A full inhibitor layer of 1-hexene (bound by BuCHCH2 → C6H11* + ½ H2) on bare Ru(0001) (1.57 nm² cell, 4.4 molecules per nm²) was studied in RPBE//r²SCAN+rVV10 (remark: r2SCAN+rVV10 missed its lab check on layers' densities and losses; the full layer's count is a toss-up), where its mean reaction energy per molecule equals 0.13 eV and its reaction energy of putting back the most weakly held molecule equals 0.69 eV.
Within r²SCAN+rVV10, a full inhibitor layer of hexafluoroacetylacetone (enol) (bound by Hhfac → C5HO2F6* + ½ H2) on bare W(110) (1.48 nm² cell, 2.0 molecules per nm²) (remark: this method missed its lab check on layers' densities and losses) is found to have a mean reaction energy per molecule of -4.30 eV and a reaction energy of putting back the most weakly held molecule of -4.28 eV.
A full inhibitor layer of trimethoxy(phenyl)silane (bound by SiPh(OMe)3 → SiC9H13O3* + ½ H2) on bare (110) face of molybdenum (1.54 nm² cell, 1.3 molecules per nm²) was studied in r²SCAN+rVV10 (remark: this method missed its lab check on layers' densities and losses), where its mean reaction energy per molecule equals -4.20 eV and its reaction energy of putting back the most weakly held molecule equals -4.06 eV.
Within RPBE//r²SCAN+rVV10, a full inhibitor layer of HCOOH (bound by HCOOH → CHO2* + ½ H2) on bare Cu(111) (1.48 nm² cell, 6.7 molecules per nm²) (remark: r2SCAN+rVV10 missed its lab check on layers' densities and losses) is found to have a mean reaction energy per molecule of 0.38 eV and a reaction energy of putting back the most weakly held molecule of 0.70 eV.
Within r²SCAN+rVV10, a full inhibitor layer of 1,2-ethanedithiol (bound by ethanedithiol + NH2* → C2H5S2* + NH3) on amorphous Si₃N₄ surface with 4.3 NH₂ nm⁻² and 4.3 NH nm⁻² (1.16 nm² cell, 3.4 molecules per nm²) (remark: this method missed its lab check on layers' densities and losses; one patch of a glass that a learned potential made; the slab has a lower form; this layer may not form) is found to have a mean reaction energy per molecule of -0.29 eV and a reaction energy of putting back the most weakly held molecule of -0.26 eV.
Within optB88-vdW//r²SCAN+rVV10, a full inhibitor layer of butyltrihydroxysilane (bound by Si(nBu)(OH)3 + H* → SiC4H11O2* + H2O) on amorphous SiO₂ with 4.1 OH/nm² (1.45 nm² cell, 2.8 molecules per nm²) (remark: r2SCAN+rVV10 missed its lab check on layers' densities and losses; one patch of a glass that a learned potential made; the slab has a lower form) is found to have a mean reaction energy per molecule of -1.00 eV and a reaction energy of putting back the most weakly held molecule of -1.11 eV.
A full inhibitor layer of 1,2,4-triazole (bound by triazole + OH* → C2H2N3* + H2O) on amorphous Al₂O₃ with 7.2 OH/nm² (1.11 nm² cell, 2.7 molecules per nm²) was studied in r²SCAN+rVV10 (remark: this method missed its lab check on layers' densities and losses; another form might fill its gaps; one patch of a glass that a learned potential made; sensitive to the site; some protons have moved; the slab has a lower form), where its mean reaction energy per molecule equals -0.47 eV and its reaction energy of putting back the most weakly held molecule equals -0.34 eV.
A full inhibitor layer of methanesulfonic acid (bound by MeSO3H + OH* → CH3SO3* + H2O) on amorphous HfO₂ with 6.7 OH/nm² (1.19 nm² cell, 4.2 molecules per nm²) was studied in ωB97M-V//r²SCAN+rVV10 (remark: r2SCAN+rVV10 missed its lab check on layers' densities and losses; one patch of a glass that a learned potential made), where its mean reaction energy per molecule equals -1.12 eV and its reaction energy of putting back the most weakly held molecule equals -0.64 eV.